Calculated properties

Compound	Space group	Method	Result
SrZrBiSbO8	No. 8	DD-RSH-CAM	computed band gap 3.25 eV
Y5S7	No. 12	GGA-PBEsol	density of states within about 0.4 eV of the Fermi level 0.183 states/eV per atom